Within r²SCANh, Sr₄PdSe₃ (R-3m, No. 166) is found to have an E_f of -1.91 eV per atom.
The (001) face of HfNiP (Pnma, No. 62) (NM calculation) was studied in r2SCAN meta-GGA, where its work function equals 4.52 eV.
The (110) face of Ti₃Cu₂O (P4₁32, No. 213) was studied in r2SCAN meta-GGA, where its adsorption energy E_ads of H at the r2SCAN level equals -1.11 eV, its DFT-r2SCAN CH₃ adsorption energy equals -0.47 eV and its r2SCAN adsorption energy of H relative to that of CH₃ equals -0.63 eV.
SrAs₂O₆ (P6₃/mcm, No. 193) was studied in HSE06 hybrid DFT, where its theoretical E_g^dir equals 5.97 eV, its mass density equals 4.97 g/cm³ and its formation energy ΔE_cp relative to the most competing phases equals -81 meV per atom.
CdSnGeO5 (C2/c) was studied in HSE06 hybrid DFT, where its atomic volume equals 12.9 A^3/atom.
Within HSE06 hybrid DFT, Sr₂Bi₃O₆ (Imm2, No. 44) is found to have a theoretical E_g^dir of 1.92 eV, a theoretical band gap in the presence of spin-orbit coupling of 1.79 eV, a mass density of 7.26 g/cm³ and a formation energy ΔE_cp relative to the most competing phases of 25 meV per atom.
Within r²SCAN+rVV10, HgP₆ON₁₀ (C2/m, No. 12) is found to have an atomic volume of 10.9 A^3/atom.
Within r²SCAN+rVV10, Cs₂InBTe₅ (P-1, No. 2) is found to have an atomic volume of 39.1 A^3/atom.
Within r2SCAN meta-GGA, the (021) face of Rh₇CuGe₈ (Cm, No. 8) is found to have a H₂ adsorption energy ΔE_ads in the molecular state from r2SCAN of -0.15 eV.
Ba3AgCu2S3F3 (Pmmn) was studied in r2SCAN meta-GGA, where its theoretical bandgap energy equals 1.93 eV.
Within r²SCAN+rVV10, LiCa2Cl5 (P-1) is found to have a mass density of 2.14 g/cm³ and a cohesive energy of 4.18 eV per atom.
Within r²SCAN+rVV10, LiZn₈InSe₇S₃ (P2/m, No. 10) is found to have an atomic volume of 22.2 A^3/atom.
In₂Se₂S (R-3m, No. 166) was studied in r²SCAN+rVV10, where its modulus of rigidity equals 19 GPa and its E-modulus equals 50 GPa.
The (001) face of beta-zirconium molybdate was studied in r2SCAN meta-GGA, where its surface energy γ equals 0.56 J/m².
Ni₂Au₃Zn₂Ga (P4/mmm, No. 123) was studied in r2SCAN meta-GGA, where its incompressibility equals 156 GPa.
molybdenum disulfide (P-62c, No. 190) was studied in rev-vdW-DF2, where its net magnetic moment μ equals 0.00 μB per atom.
Within r2SCAN meta-GGA, hexagonal iron germanide (P6/mmm, No. 191) is found to have an E_f of 0.01 eV per atom.
Within r²SCAN+U, Bi3Ni2CoO8 (Pmc21) is found to have an incompressibility of 88 GPa.
Within r2SCAN meta-GGA, Sc₂Zr₂Tl₄C₃ (R-3m, No. 166) is found to have an E_f of -0.59 eV per atom.
Within r2SCAN meta-GGA, the (02-21) face of Ca₉Y₂O₁₂ (P-3m1, No. 164) (remark: may be polar) is found to have a surface energy γ of 1.21 J/m².
A neutral O monovacancy (V_{O}) in Li₃BiZn₂O₆ (C2/m, No. 12) (O-rich) was studied in r²SCAN+rVV10, where its energy of formation equals 2.23 eV.
Within r²SCAN+rVV10, Li₃Ca₂Rh₉As₇ (P-6, No. 174) is found to have an incompressibility of 144 GPa.
KCa₂Y₂ZrSb₂Te₂Br (P4/nmm, No. 129) was studied in DFT-LDA, where its mass density equals 5.20 g/cm³, its formation energy ΔE_cp relative to the most competing phases equals 50 meV per atom and its Fermi-level density of states equals 0.35 per eV per atom.
Within G0W0 from r²SCAN, Ca₃SiO₄(O₂) (C2/c, No. 15) is found to have a theoretical G0W0 band gap of 6.93 eV.